1. clean TiN(100) surface with an adsorbed Au_2 cluster, before reaction with the surface: DFT (PBEsol) (remark: the same calculation in r2SCAN+rVV10 missed its lab check) energy of the heaped or upright form less the flat-lying form 0.42 eV
2. a 2-atom Ag cluster on Si(111), with one H on each top Si atom, unreacted with the surface: HSE06+D3(BJ)//r2SCAN+rVV10 (remark: the same calculation in r2SCAN+rVV10 missed its lab check) energy of the heaped or upright form less the flat-lying form -0.09 eV
3. 6-atom gold nucleus on the surface of monolayer WS2, before reaction with the surface: HSE06+D3(BJ)//r2SCAN+rVV10 (remark: the same calculation in r2SCAN+rVV10 missed its lab check; the flat form isn't level) energy of the heaped or upright form less the flat-lying form 0.20 eV
4. Ni_5 on clean β-Mo2N(001), before reaction with the surface: r2SCAN+rVV10 (remark: this method missed its lab check; the slab's magnetism may be an artefact; the flat form isn't level) energy of the heaped or upright form less the flat-lying form 0.62 eV
5. tantalum cluster containing 6 atoms, supported on copper(100), before reaction with the surface: RPBE (remark: the same calculation in r2SCAN+rVV10 missed its lab check; a larger cell may hold a lower, longer shape; rests on an intact structure that is metastable against reacting with the surface) energy of the heaped or upright form less the flat-lying form -0.06 eV
6. a 4-atom Ag cluster on bare AlN(10-10), unreacted with the surface: HSE06+D3(BJ)//r2SCAN+rVV10 (remark: the same calculation in r2SCAN+rVV10 missed its lab check) energy of the heaped or upright form less the flat-lying form 0.60 eV
7. Ag_5 on clean monoclinic HfO2(-111), before reaction with the surface: rev-vdW-DF2 (remark: the same calculation in r2SCAN+rVV10 missed its lab check; the heaped form may be barely stable, or a saddle) energy of the heaped or upright form less the flat-lying form 0.18 eV
8. 3-atom copper nucleus on the surface of monolayer MoSe2, before reaction with the surface: DFT (PBEsol) (remark: the same calculation in r2SCAN+rVV10 missed its lab check) energy of the heaped or upright form less the flat-lying form -0.39 eV
9. Cu_5 supported on Ge(100)(2×1)-H, two H per dimer (one on each dimer atom), before reaction with the surface: DFT (PBEsol) (remark: the same calculation in r2SCAN+rVV10 missed its lab check; rests on an intact structure that is metastable against reacting with the surface) energy of the heaped or upright form less the flat-lying form -0.01 eV
10. silver cluster containing 5 atoms, supported on tungsten(110), before reaction with the surface: r2SCAN+rVV10 (remark: this method missed its lab check) energy of the heaped or upright form less the flat-lying form 0.89 eV
11. a 5-atom Ag cluster on α-cristobalite SiO2(101) with 4.9 F per nm², unreacted with the surface: r2SCAN+rVV10 (remark: this method missed its lab check; the program warned about an electronic state) energy of the heaped or upright form less the flat-lying form 0.05 eV
12. Au_5 on clean tetragonal W2N(001) (β-Mo2N structure), before reaction with the surface: r2SCAN+rVV10 (remark: this method missed its lab check; the slab's magnetism may be an artefact; the surface is metastable, as it has a lower form) energy of the heaped or upright form less the flat-lying form 2.26 eV
13. a 5-atom Ru cluster on hydroxylated α-Al2O3(0001), with 15.3 bridging OH per nm², unreacted with the surface: r2SCAN+rVV10 (remark: this method missed its lab check; the program warned about an electronic state; the flat form isn't level) energy of the heaped or upright form less the flat-lying form -0.75 eV
14. clean GaN(10-10) surface with an adsorbed Pd_4 cluster, before reaction with the surface: DFT (PBEsol) (remark: the same calculation in r2SCAN+rVV10 missed its lab check) energy of the heaped or upright form less the flat-lying form 0.08 eV
15. indium cluster containing 4 atoms, supported on tantalum(110), before reaction with the surface: r2SCAN+rVV10 (remark: this method missed its lab check) energy of the heaped or upright form less the flat-lying form 0.70 eV
16. 3-atom palladium nucleus on the surface of monolayer MoS2, before reaction with the surface: DFT (PBEsol) (remark: the same calculation in r2SCAN+rVV10 missed its lab check; the program warned about an electronic state) energy of the heaped or upright form less the flat-lying form 1.68 eV